Calculated properties

Calculations on Ni2RhAl3 in P4/mmm with r²SCAN (remark: metallic, and in good metals electrons carry most of the heat) yield an electronic heat conductivity λe at room temperature by the Wiedemann–Franz–Lorenz law of 87 W/m·K, a K/μ of 2.04, a longitudinal sound velocity vL of 6.78 km s⁻¹, a speed of sound (transverse waves) of 3.69 km s⁻¹, an average acoustic velocity of 4.12 km s⁻¹, a ΘD of 532 K and a theoretical minimum κL of 1.5 W/m·K.
Calculations on LaMnPdSi2 in I-4m2 with r²SCAN yield a net magnetization of 0.51 T and a spin polarisation P(EF) of 21 %.
With r2SCAN+rVV10, we obtain for GeS₂ in Ibam an EFG Vzz (Ge) of -2.32 ×10²¹ V/m², an asymmetry parameter η of the Ge EFG tensor of 0.82, a Ge quadrupolar coupling magnitude of 11.0 MHz, a highest-frequency Ge NQR line of 1.72 MHz, an EFG Vzz (S) of -17.3 ×10²¹ V/m² and an asymmetry parameter η of the S EFG tensor of 0.58.
Calculations on YPd₆P₄ in P6̄m2 with r²SCAN (remark: elastically unstable) yield an elastic tensor component C11 of 141 GPa, an elastic tensor component C12 of 165 GPa, an elastic tensor component C13 of 111 GPa, an elastic tensor component C33 of 200 GPa and an elastic tensor component C44 of 21.3 GPa.
With r²SCAN, we obtain for FePt₆Zn in P4/mmm an elastic shear modulus of 83.5 GPa, a modulus of elasticity of 224 GPa, a Poisson's ratio of 0.34, a D_calc of 18.2 g/cm³, a bulk modulus of 241 GPa and a Ranganathan–Ostoja-Starzewski anisotropy index of 0.41.
With r²SCAN, we obtain for ScRh₆Ir in Fm3̄m a minimum Rh–Ir interatomic distance of 2.72 Å and a minimum Sc–Rh interatomic distance of 2.72 Å.
With HSE, we obtain for Ba₃LaLuS₆ in R3̄c a calculated smallest direct band-gap energy Eg,dir of 3.19 eV and a calculated E_gap with SO coupling of 3.09 eV.
With r²SCAN, we obtain for NiRhPtGe in Fmmm a Ni-projected spin moment magnitude from a calculation with spin-orbit coupling of 0.54 Bohr magnetons, a Rh-projected spin moment magnitude from a calculation with spin-orbit coupling of 0.31 Bohr magnetons and a net spin moment with SOC of 0.85 μB per formula unit.
With r2SCAN + spin-orbit coupling, we obtain for Ca₂PbHgCl₈ in P2/m a r2SCAN band gap with spin-orbit coupling of 2.97 eV.
Calculations on FeNi2Rh9 in P4/mmm with r²SCAN yield an E_form of -0.02 eV/atom.
With HSE, we obtain for NaZnHP2O7 in P-1 a calculated electronic band gap of 6.80 eV.
With r²SCAN, we obtain for Mg₁₄ZrBi in P6̄m2 a minimum Mg–Zr interatomic distance of 3.12 Å, a dNN(Mg–Mg) of 3.13 Å and a minimum Mg–Bi interatomic distance of 3.19 Å.
With r²SCAN, we obtain for YHO in R3̄m an E_form of -2.48 eV/atom.
Calculations on RbKYb₂P₂ in P4mm with r2SCAN+rVV10 yield an E_above_hull of 69 meV/atom, an atomisation energy per atom of 3.18 eV/atom, a D_calc of 4.77 g/cm³ and a formation energy E_f calculated with spin–orbit coupling (SOC) of -0.942 eV/atom.
With r²SCAN, we obtain for LiBa₄Np₃O₁₂ in Im3̄m a minimum Np–O interatomic distance of 2.01 Å, a minimum Li–O interatomic distance of 2.32 Å and a minimum Ba–O interatomic distance of 3.07 Å.
Calculations on Heusler Zr₂TiAl with r²SCAN yield a mean net atomic charge of Zr from Bader analysis of 0.60 e, a mean net atomic charge of Ti from Bader analysis of 0.15 e and a mean net atomic charge of Al from Bader analysis of -1.36 e.